Simulation summary

We ran SCAN+rVV10 on CaZn3SSe3 (P3m1) (remark: doubtful: the cell isn't fully relaxed) and found that its mean electron effective mass is 0.17 electron masses.
We ran DFT (PBEsol) on Ga4AlAs3Sb2 (R3m) (+1.2% biaxial strain in the (10-10) plane) and found that its calculated band gap is 0.00 eV.
We ran r2SCAN+rVV10 on LaMnAsO6 (P312) and found that its volume is 12.1 Å³ per atom.
We ran r2SCAN+rVV10 on YAl3Si2O10 (Pnn2) and found that its formation energy is -3.23 eV per atom.
When AlNbO4 (F-43m) is calculated with B3PW91 (remark: doubtful: it includes the strain energy of another functional's geometry), the energy relative to the C2/m structure is 19.33 meV/atom.
When Zr3TaSi4 (Pm) is calculated with DFT (PBEsol), the calculated band gap is 0.00 eV.
We ran GAM on CdHgTe2 (R3m) and found that its volume is 39.0 Å³ per atom.
We ran PET-MAD-S 1.6 (machine-learned potential) on Hg5S3Se2 (R3m) and found that its elastic constant C44 is 10.94 GPa, its Poisson's ratio (Hill average) is 0.379, its longitudinal speed of sound in a polycrystal is 2.994 km/s, its transverse speed of sound in a polycrystal is 1.320 km/s and its elastic Debye temperature is 146.9 K.
We ran DFT (PBEsol) on the Ir-Co-Ni compound Ir2CoNi (C2/m) (remark: without LO-TO splitting) and found that its highest zone-center phonon frequency is 265 cm⁻¹.
We ran DFT (PBEsol) on β1-Cu3Al (ε_[111] = -1.5%, uniaxial) and found that its density of states within about 0.2 eV of the Fermi level is 0.264 states/eV per atom, its mean Fermi velocity is 11.73 10⁵ m/s, its energy relative to the unstrained cell is 2.531 meV/atom and its uniaxial stress, positive in tension is -4.713 GPa.
We ran PET-OMAD-S (machine-learned potential) on the scandium indium sulfide ScInS2 (R-3m) and found that its shear modulus (Hill average) is 29.20 GPa, its Young's modulus (Hill average) is 73.82 GPa, its elastic constant C11 is 93.78 GPa, its elastic constant C12 is 24.39 GPa, its elastic constant C13 is 32.59 GPa and its elastic constant C33 is 104.8 GPa.
We ran MACE-MPA-0 (machine-learned potential) on the Lu-Co-Au compound LuCo4Au (F-43m) and found that its lowest optical phonon at the zone centre (negative if imaginary) is 81.98 cm⁻¹.
When Ag2Cu3Al3 (R32) is calculated with r2SCAN+SOC, the volume is 14.3 Å³ per atom.
When Pd7Ni (Fm-3m) is calculated with HSE06 hybrid DFT, the volume is 14.6 Å³ per atom.
We ran rev-vdW-DF2 on Ca6ZrSe2S6 (Fm-3m) and found that its volume is 24.7 Å³ per atom.
When Ti4ZnInP2 (P-6m2) is calculated with DFT (PBEsol), the lowest optical phonon at the zone centre (negative if imaginary) is 76.04 cm⁻¹.